| crystal | system | method | highest occupied level of the slab's upper half (relative to vacuum) [eV] | lowest unoccupied level of the slab's upper half (relative to vacuum) [eV] |
|---|---|---|---|---|
| hydroxylated m-HfO₂(-111) (2.3 nm⁻² terminal OH, 2.3 nm⁻² bridging OH) with 6.1 nm⁻² adsorbed HCl | lateral cell area of 1.31 nm² | r2SCAN+rVV10 | -7.93 | -3.51 |